According to RPBE on r2SCAN geometries, substitutional Be on the Ta site in amorphous Ta2N (mean over sites) (remark: not checked against measurements; a learned potential made the glass) has a substitution energy (against bulk Be and bulk Ta) of 0.62 eV.

According to DFT-r2SCAN, Ca-doped monoclinic Hf0.5Zr0.5O2 (P21/c) with Ca on 3.12% of cation sites and charge-compensating vacancies on 1.56% of O sites (clamped to the polar phase's (001) plane at -3% biaxial strain, in its own lowest orientation, one quasi-random Zr16Hf15CaO63 cell) (remark: not checked against measurements) has a shortest edge of the pseudocubic cell of 4.904 Å, a middle edge of the pseudocubic cell of 5.111 Å and a longest edge of the pseudocubic cell of 5.440 Å.

At the a collision-limit estimate on CCSD(T)//PBE0-D3(BJ) with Lindemann falloff level, the gas-phase reaction Rh(CH2CHCH2)(CO)2 → Rh(CH2CHCH2)(CO) + CO (remark: not checked against measurements) shows a log10 of an upper bound on the rate constant in s⁻¹ (300 °C, in 100 Pa of N2) of 1.2.

According to one-shot HSE06 on r2SCAN+rVV10 orbitals and geometries, a substrate-free HfO2 film with a thickness of 6 cation layers, cut parallel to the (001) plane of the polar Pca21 crystal (polar axis c, with 1 × (F⁻ added on the positive face and O replaced by F on the negative face) per 26 Å² cell) (remark: not checked against measurements; the k-mesh can miss a band edge) has an ionisation energy (polarization's positive face) of 7.19 eV, an ionisation energy (polarization's negative face) of 8.17 eV, an electron affinity (polarization's positive face) of 2.01 eV, an electron affinity (polarization's negative face) of 2.99 eV and a calculated band gap (counting any surface states) of 5.2 eV.

According to r2SCAN+rVV10, SiH2(NHtBu)2 adsorbed on bare anatase TiO2(101) (coverage 0.52 per nm², intact) (remark: at best metastable, as a reacted form is lower in r2SCAN+rVV10) has a net Bader charge on the adsorbate of 0.19 e and a vacuum level shift on adsorption of -0.84 eV.

According to DFT-PBEsol, AlN:P (wurtzite, 4.17% of anion sites substituted) (stress-free, Al48P2N46 cell) (remark: not checked against measurements) has a lattice constant a of 3.144 Å and a lattice constant c of 5.028 Å.

At the r2SCAN+rVV10 level, Sc substituting for Al at the coincidence interface of Al3Sc(111) with two sheets of graphene (one antisite atom per 0.87 nm², matched at 3:16 surface cells, rotated by 30°, graphene strained by 1.8% and 1.8%) (remark: the same calculation in r2SCAN missed its lab check; an idealized interface, with no sites tried inside the graphene) shows a Rice-Wang change in the work of separation per antisite atom (negative if embrittling) (antisite atom on the graphene fracture surface) of 4.02 eV and a change in the work of separation per area (antisite atom on the graphene fracture surface) of 0.74 J/m².

At the r2SCAN+rVV10//rev-vdW-DF2 level, the dissociation of Si(CH3)3(OC(CH3)(CHC(CH3)(O)))* into acac* and Si(CH3)3* on the Ir(111) surface (acac: acetylacetonate) (remark: not checked against measurements) shows a reaction energy (each species adsorbed separately) of -0.04 eV.

At the HSE06-D3(BJ)//r2SCAN+rVV10 level, the reaction As (adatom) + Si (top layer) → As (top layer) + Si (adatom) (an adatom's exchange into the top layer) on biaxially strained (+3.0%) clean Si(001)-(2×1) (2.51 nm² cell) (remark: not checked against measurements; a bare dimer is flat rather than buckled in some state; a structure isn't fully relaxed; its electronic state is in doubt; on this stretched face a flat dimer may be lower) shows an activation barrier of 1.12 eV and a reverse barrier of 1.41 eV.

According to DFT-HSE06, the symmetric Σ17 (530) tilt boundary about [001] in diamond-structured C (remark: not checked against measurements) has a work of separation of 8.41 J/m².

At the r2SCAN on r2SCAN+rVV10 geometries level, a surface O atom (bonded to Zn, and to Mo of the adsorbate; 0.6 Å above the adsorbate-free surface's top heavy atom) beside the adsorbed product of the step O-H* + MoO2Cl2 → O-MoO2Cl* + HCl on hydroxylated w-ZnO(0001) with a bridging OH coverage of 5.6 nm⁻² (coverage 0.92 per nm²) (remark: the slab has an unscreened polarization field; the product may have lower forms) shows a Bader charge of O (ground state) of -1.02 e and a Bader charge of O (with the core hole, counting its charge) of -0.67 e.

According to DFT-HSE06, V_N near the Si3N4/GaN interface on the polar faces of GaN (3.9 Å into the GaN from interface 1, the Ga face, (0001), of GaN against Si3N4, at a site bonded to 4 Ga) (remark: one site in one model; this method missed its lab check) has a transition level above valence band of GaN (+3/+1) of 0.47 eV, a transition level below conduction band of GaN (+3/+1) of 2.74 eV, a transition level above valence band of amorphous Si3N4 (+3/+1) of -0.09 eV, a transition level below conduction band of amorphous Si3N4 (+3/+1) of 4.53 eV, a transition level above valence band of GaN (+1/0) of 2.82 eV and a transition level below conduction band of GaN (+1/0) of 0.39 eV.